DFT results

We ran PBEsol on Ga₂Ca₃O₆ (I4/mmm) (+1% uniaxial strain along [100]) and found that its onset of strong absorption (10 per μm) is 4.383 eV, its reflectance at 589 nm is 13.38 %, its refractive index at 589 nm is 2.153, its extinction coefficient at 589 nm is 0.000, its refractive index at 193 nm is 2.640 and its extinction coefficient at 193 nm is 0.823.
When Ga₃InPSb₃ (Amm2) is calculated with rSCAN, the onset of strong absorption (10 per μm) is 1.616 eV, the reflectance at 589 nm is 41.30 %, the refractive index at 589 nm is 4.261, the refractive index at 193 nm is 0.916 and the extinction coefficient at 193 nm is 2.394.
We ran r2SCAN on SnCdPb₂S₄ (Cmmm) and found that its onset of strong absorption (10 per μm) is 1.710 eV, its reflectance at 589 nm is 44.93 %, its refractive index at 589 nm is 4.643, its extinction coefficient at 589 nm is 1.373, its refractive index at 193 nm is 1.085 and its extinction coefficient at 193 nm is 1.681.
We ran r2SCAN on TlCdF3 (Pm-3m) and found that its onset of strong absorption (10 per μm) is 4.847 eV, its reflectance at 589 nm is 7.977 %, its refractive index at 589 nm is 1.787, its extinction coefficient at 589 nm is 0.000, its refractive index at 193 nm is 1.990 and its extinction coefficient at 193 nm is 0.829.
When Zn3HgSe2Te2 (Amm2) is calculated with sX-LDA, the onset of strong absorption (10 per μm) is 2.483 eV, the reflectance at 589 nm is 26.38 %, the refractive index at 589 nm is 3.087, the extinction coefficient at 589 nm is 0.266, the refractive index at 193 nm is 1.938 and the extinction coefficient at 193 nm is 1.989.
We ran HSE06 on Nb₃TaNa₄N₈ (P4̄) and found that its onset of strong absorption (10 per μm) is 3.698 eV, its reflectance at 589 nm is 18.75 %, its refractive index at 589 nm is 2.527, its extinction coefficient at 589 nm is 0.000, its refractive index at 193 nm is 2.230 and its extinction coefficient at 193 nm is 1.153.
We ran r2SCAN on BiLi₃O₄ (I4̄3m) (on the lattice of Li3NbO4) and found that its onset of strong absorption (10 per μm) is 2.568 eV, its reflectance at 589 nm is 18.04 %, its refractive index at 589 nm is 2.474, its extinction coefficient at 589 nm is 0.068, its refractive index at 193 nm is 2.091 and its extinction coefficient at 193 nm is 0.185.
When SnCs₂Cl₄I₂ (I4/mmm) is calculated with evGW0@r²SCAN, the onset of strong absorption (10 per μm) is 4.931 eV, the reflectance at 589 nm is 7.624 %, the refractive index at 589 nm is 1.763, the extinction coefficient at 589 nm is 0.000, the refractive index at 193 nm is 1.874 and the extinction coefficient at 193 nm is 0.073.
When delafossite AgAlO2 (R-3m) (-0.75% uniaxial strain along [11-20]) is calculated with HSE06, the onset of strong absorption (10 per μm) is 4.220 eV, the reflectance at 589 nm is 13.34 %, the refractive index at 589 nm is 2.151, the extinction coefficient at 589 nm is 0.000, the refractive index at 193 nm is 1.838 and the extinction coefficient at 193 nm is 1.268.
We ran HSE06+D3(BJ) on Bi4Ge3O12 (I4/mmm) (+3% uniaxial strain along [110]) and found that its onset of strong absorption (10 per μm) is 4.849 eV, its reflectance at 589 nm is 16.68 %, its refractive index at 589 nm is 2.381, its extinction coefficient at 589 nm is 0.000, its refractive index at 193 nm is 2.940 and its extinction coefficient at 193 nm is 1.654. Experimentally, unstrained Bi4Ge3O12 (I-43d) has a refractive index of 2.1 (single crystal, at 480 nm).
When anatase TiO2 (I41/amd) (-1.5% uniaxial strain along [100], other dimensions held) is calculated with PBEsol, the onset of strong absorption (10 per μm) is 3.117 eV, the refractive index at 589 nm is 2.751, the extinction coefficient at 589 nm is 0.000 and the refractive index at 193 nm is 2.123. When unstrained TiO2 (anatase, I41/amd) is measured, the refractive index is 2.52 (powder, pigment).
When BiInRb₂I₆ (Fm3̄m) is calculated with HSE06, the onset of strong absorption (10 per μm) is 1.668 eV, the reflectance at 589 nm is 30.31 %, the refractive index at 589 nm is 2.869, the extinction coefficient at 589 nm is 1.224, the refractive index at 193 nm is 1.891 and the extinction coefficient at 193 nm is 0.459.
We ran HSE06 on CuLi₂SbS₄ (Pc) (+1% biaxial strain in the (001) plane) and found that its onset of strong absorption (10 per μm) is 2.453 eV, its reflectance at 589 nm is 22.48 %, its refractive index at 589 nm is 2.804, its extinction coefficient at 589 nm is 0.010, its refractive index at 193 nm is 2.543 and its extinction coefficient at 193 nm is 0.662.
We ran PBEsol on AlYO₂S (P4mm) (-2.4% biaxial strain in the (001) plane) and found that its onset of strong absorption (10 per μm) is 4.252 eV, its reflectance at 589 nm is 16.09 %, its refractive index at 589 nm is 2.339, its extinction coefficient at 589 nm is 0.000, its refractive index at 193 nm is 2.491 and its extinction coefficient at 193 nm is 1.190.
When NaYSSe (R3m) is calculated with AM05, the onset of strong absorption (10 per μm) is 2.843 eV, the reflectance at 589 nm is 22.99 %, the refractive index at 589 nm is 2.842, the extinction coefficient at 589 nm is 0.000, the refractive index at 193 nm is 2.255 and the extinction coefficient at 193 nm is 2.043.
When InScS₃ (Cmc2₁) is calculated with HSE06+D3(BJ), the onset of strong absorption (10 per μm) is 3.532 eV, the reflectance at 589 nm is 20.03 %, the refractive index at 589 nm is 2.620, the extinction coefficient at 589 nm is 0.000, the refractive index at 193 nm is 2.059 and the extinction coefficient at 193 nm is 1.742.